First-principles data

Q: What does r2SCAN meta-GGA give for Hf3Zr3GeSi2 (P-62m)?
A: The bulk modulus is 136 GPa.

Q: What does MACE-MPA-0 (machine-learned potential) give for the titanium niobium oxide Ti3NbO8 (Cmmm)?
A: The volume is 9.9 Å³ per atom.

Q: What does vdW-DF3-opt1 give for the yttrium germanide YGe (P6_3/mmc) (NiAs-type before relaxation)?
A: The density of states within about 0.2 eV of the Fermi level is 0.867 states/eV per atom, the mean Fermi velocity is 3.977 10⁵ m/s and the energy relative to the Cmcm structure is 344.1 meV/atom.

Q: What does r2SCAN meta-GGA give for Mo2Ni2Ge3Si (Pm)?
A: The density is 7.847 g/cm³, the mean distance to the nearest neighbour is 2.402 Å, the lattice constant a is 5.505 Å, the lattice constant b is 3.284 Å, the lattice constant c is 6.499 Å and the β of the conventional cell is 90.64 °.

Task: estimate the DFT (PBEsol) result for intermetallic Hf2Co2Cu (P4/mbm).
Answer: elastic constant C33 206.4 GPa, elastic constant C44 70.53 GPa, Poisson's ratio (Hill average) 0.378, longitudinal speed of sound in a polycrystal 4.300 km/s, transverse speed of sound in a polycrystal 1.903 km/s and elastic Debye temperature 260.9 K

Q: What does r2SCAN meta-GGA give for NbMnNiAl (F-43m) (on the lattice of NbMnIrAl)?
A: The elastic constant C12 is 98.24 GPa, the elastic constant C44 is 82.81 GPa, the largest spin moment on one atom is 2.724 μB and the Poisson's ratio (Hill average) is 0.323.

Q: What does DFT-LDA give for dreyerite (BiVO4) (+2.25% axial strain in the [001] direction)?
A: The energy relative to the unstrained cell is 4.844 meV/atom and the uniaxial stress, positive in tension is 4.974 GPa.

Q: What does DFT (PBEsol) give for intermetallic MnFe3Co3Pt (P4mm) (under biaxial strain of -3% in the (001) plane, other dimensions fixed) (remark: not the ground state)?
A: The mean distance to the nearest neighbour is 2.417 Å, the shortest distance from Mn to its first shell of neighbours is 2.453 Å and the longest distance from Mn to its first shell of neighbours is 2.674 Å.

Task: estimate the HSE06 hybrid DFT result for ordered Mo0.375W0.625 (Im-3m).
Answer: formation energy 0.00 eV per atom

Q: What does r2SCAN meta-GGA give for GaB4Sb3P2 (R3m)?
A: The calculated band gap is 0.00 eV.

Task: estimate the DFT (PBEsol) result for Ti3Pd13 (P-6m2).
Answer: formation energy -0.51 eV per atom

Q: What does PBEsol+DMFT give for intermetallic YHfNi2 (P4/mmm)?
A: The largest lasting moment of a d shell in the paramagnet is 0.060 μB, the largest instantaneous moment of a d shell is 1.033 μB and the mass enhancement of the quasiparticles is 1.143.

Q: What does DFT (PBEsol) give for CsGeTaS5 (P-1) (under biaxial strain of +3.6% in the (001) plane, other dimensions fixed) (remark: doubtful)?
A: The electron effective mass is 0.59 electron masses.

Q: What does rev-vdW-DF2 give for SrCaBi4O8 (Cm)?
A: The calculated band gap is 2.45 eV.

Q: What does SevenNet-0 (machine-learned potential) give for MgAl2SnO6 (P-3m1)?
A: The volume is 11.9 Å³ per atom.

Task: estimate the DFT (PBEsol) result for the cadmium tin oxide CdSnO3 (R-3c) (ε_biax = +2% in the (0001) plane).
Answer: volume 12.6 Å³ per atom